Computed values

gaseous Mo(CH3CH(CH3)O)I3 by PBE0-D3(BJ)//ωB97X-D3(BJ) (remark: the singlet is spin-contaminated, so the true gap may be twice this) => singlet–triplet gap (E<sub>S</sub> − E<sub>T</sub>) 32.0 kJ/mol
gaseous Mo(N(CH3)2)Br3 by r2SCAN-D4//ωB97X-D3(BJ) (remark: the singlet is spin-contaminated, so the true gap may be twice this) => singlet–triplet gap (E<sub>S</sub> − E<sub>T</sub>) 35.1 kJ/mol
gaseous RhO(acac)(cod), acac: acetylacetonate, cod: 1,5-cyclooctadiene by r2SCAN-D4//ωB97X-D3(BJ) (remark: the singlet is spin-contaminated, so the true gap may be twice this) => singlet–triplet gap (E<sub>S</sub> − E<sub>T</sub>) 14.4 kJ/mol
gaseous Pt(HCOO)F5 by ωB97M-V//ωB97X-D3(BJ) (remark: the singlet is spin-contaminated, so the true gap may be twice this; strong spin-orbit coupling is left out) => singlet–triplet gap (E<sub>S</sub> − E<sub>T</sub>) 0.7 kJ/mol